1. Ge, doped with 10^20.03 cm⁻³ Ga, grown at 850 °C: HSE (25% exact exchange in Si, 33% in Ge) defect energies with mass action (remark: an upper limit) log10 of the compensating charge density in e/cm³ 12
2. PbI₂ [P3̄m1]: HSE06+D3 calculated minimum direct energy gap 2.80 eV, crystal density 6.35 g/cm^3, ΔE vs. competing phases -673 meV/atom; vs experimental value: band gap = 2.55 eV, density = 6.2 g/cm³ (hexagonal, layered)
3. UBa₂Na₂O₂S₄ [P1̄]: DFT (r2SCAN) net magnetic moment μ 0.00 μ_B/atom
4. TaGaZnMg₃O₈ [R3m]: DFT (r2SCAN) net magnetic moment μ 0.00 μ_B/atom
5. Hf₂N₂S [Immm]: hybrid DFT (HSE06) calculated minimum direct energy gap 3.20 eV
6. RhF₃ [R3̄c]: an optimally tuned hybrid with spin-orbit coupling calculated band gap 3.37 eV
7. NbSeS [R3m], (0001) surface: DFT-PBE surface energy 0.01 J/m2
8. SnRbI₂Cl [Pnma]: DFT (r2SCAN) r2SCAN-calculated ε_inf 5.45
9. Pb3BrF5 [Pm]: DFT (r2SCAN) E_f -2.25 eV atom⁻¹
10. zinc-doped GaSb with a dopant concentration of 10^19.8 cm⁻³, annealed at 400 °C after growth at 700 °C, an anion share of 1 and a hydrogen partial pressure of 10^−1 bar: HSE (33% exact exchange) defect energies in mass action log10 hole carrier concentration (cm-3) 19.80, common logarithm of the solubility per cubic centimeter 20.75, supersaturation in energy terms -0.445 eV
11. CuErCa₂H₂ [P4mm]: DFT (r2SCAN) crystal density 4.36 g/cm^3, density of states at the Fermi level 0.385 per eV per atom
12. LuLiO₂ [R3̄m]: DFT (r2SCAN) E_f -3.09 eV atom⁻¹